Computed values

| formula | symmetry | functional | remark | formation energy from the elements [eV atom⁻¹] | observed |
|---|---|---|---|---|---|
| AlCu | P4/nmm | PBEsol | - | -0.14 | AlCu (C2/m): formation enthalpy -9.5 kcal/mol, or -0.206 eV/atom (298 K) |
| TaMo3N4 | P-6m2 | PBE | doubtful: it includes the strain energy of another functional's geometry | -0.57 | - |
| BMg<sub>2</sub>Ni<sub>3</sub> | No. 166 | r2SCAN | - | -0.19 | - |
| LaLiSi | P63/mmc | PET-OMAD-S (machine-learned potential) | - | -0.52 | - |